First-principles data

monoclinic Bi$_2$In (P2$_1$/m) by r2SCAN+rVV10 → permittivity at 633 nm (ε1) -7.7, permittivity at 633 nm (ε2) 31
hexagonal Sn$_3$Rh$_9$Ca$_3$Si$_2$ (P-62m) by r²SCAN → nearest neighbours (Rh–Si) 2.37 Å, nearest neighbours (Rh–Sn) 2.68 Å, nearest neighbours (Ca–Rh) 2.94 Å